Hf₂NiSi₃ (Fmmm), Sn substituting for Si (Sn_Si) (site 1 of 2), 1 in 18 by PBEsol → density of states within about 0.4 eV of the Fermi level 0.281 states/eV per atom
(101)-oriented CrIr surface (P4/mmm), 6.4 Å film by PBEsol+SOC (remark: doubtful) → theoretical band gap 0.00 eV